DFT results

Formula, Space group, System, Functional, Remark, Formation enthalpy [eV]
YV4Cu3O12, Im-3, "neutral Cu vacancy, 40-atom cell, from the pure elements", r2SCAN+D3(BJ), doubtful: it includes the strain energy of another functional's geometry, 0.44
Bi2Na5Cs, "P3m1, #156", "neutral missing Na atom (next to 4 Bi, 1 Cs and 6 Na), 32-atom cell, from the pure elements", PBEsol+D3, doubtful: it includes the strain energy of another functional's geometry, 1.28
Zr2N2O, I4/mmm, "neutral Zr interstitial, 25-atom cell, from the pure elements", HSE06, doubtful: it includes the strain energy of another functional's geometry, 2.35
Cd2Zn2Se3Te, Pm, "neutral Li interstitial, 32-atom cell, from the pure elements", r2SCAN+rVV10, -, 0.13
Co3Ru3Ta2, "P4mm, #99", "neutral antisite Ru on the Co sublattice (next to 4 Co, 4 Ru and 4 Ta), 32-atom cell, from the pure elements", AM05, doubtful: it includes the strain energy of another functional's geometry, 0.06
Pt2NiCu5, Pmmm, "neutral Cu-on-Pt antisite, 32-atom cell, from the pure elements", mBEEF, doubtful: it includes the strain energy of another functional's geometry, 0.60
In2TeSe, "P3m1, #156", "neutral missing Se atom (site 1 of 2), 32-atom cell, from the pure elements", HSE06+D3(BJ), doubtful: it includes the strain energy of another functional's geometry, 3.29
Pb4S2SeTe, Pm, "neutral S-on-Se antisite, 32-atom cell, from the pure elements", optB88-vdW, -, -0.20
In3PdRh2Mg3, "P-62m, #189", "neutral missing In atom, 27-atom cell, from the pure elements", PBEsol, -, 1.92
Ga2Pt3Sr, "P6/mmm, #191", "neutral antisite Ga on the Pt sublattice, 36-atom cell, from the pure elements", MACE-MPA-0 (machine-learned potential), -, 1.21
BiPt12Mg3, "P4/mmm, #123", "neutral missing Pt atom (site 5 of 5), 32-atom cell, from the pure elements", PBEsol, -, 0.82
CoFeMnV, "F-43m, #216", "neutral antisite Co on the vanadium sublattice, 32-atom cell, from the pure elements", PET-OMat-S (machine-learned potential), -, 0.35
Zn3Ni8Zr, "P3m1, #156", "neutral antisite Zr on the Ni sublattice (site 2 of 4), 36-atom cell, from the pure elements", SevenNet-0 (machine-learned potential), -, -0.53
Ti3Mo2Al, P4/mmm, "neutral N interstitial, 24-atom cell, from the pure elements", vdW-DF3-opt1, doubtful: it includes the strain energy of another functional's geometry, -2.34
Au2ZrMg3, "Pmc2_1, #26", "neutral missing Mg atom (next to 5 Au and 8 Mg), 24-atom cell, from the pure elements", HSE06, doubtful: it includes the strain energy of another functional's geometry, 0.79
Sn3WS4Se4, "R3m, #160", "neutral missing Sn atom, 48-atom cell, from the pure elements", r2SCAN, -, 2.19